First-principles data

Crystal  Space group  Case  Functional  Remark  Result
LaGdH6  R-3m  -  PBE  doubtful  density of states within about 0.2 eV of the Fermi energy 0.135 states/eV per atom; spin polarization P close to the Fermi level -86.59 %
Li2Rh4ScTi  R-3m, #166  -  PBEsol  -  density of states within about 0.2 eV of the Fermi energy 0.463 states/eV per atom
ordered In2S1.5Te1.5  C2/m, #12  -  rev-vdW-DF2  -  density of states within about 0.2 eV of the Fermi energy 0.152 states/eV per atom
CoNiPtW  Pmmm, #47  -  PBE  -  density of states within about 0.2 eV of the Fermi energy 1.307 states/eV per atom
FeMnNiPt  Cmmm, #65  -  LDA  -  density of states within about 0.2 eV of the Fermi energy 1.508 states/eV per atom; spin polarization P close to the Fermi level 10.49 %; highest spin moment of any atom 2.688 μ_B
Nb3CN2  P-3m1  -2.4% biaxial strain in the (0001) plane  PBE  -  density of states within about 0.2 eV of the Fermi energy 0.432 states/eV per atom
Ge3Pb  P3m1, #156  -  PBEsol+SOC  -  density of states within about 0.2 eV of the Fermi energy 0.182 states/eV per atom; mean Fermi speed 4.410 10⁵ m/s
Al2Ir  P4/mmm, #123  (001)-plane biaxial strain: +3%  PBEsol  -  density of states within about 0.2 eV of the Fermi energy 0.332 states/eV per atom; mean Fermi speed 8.118 10⁵ m/s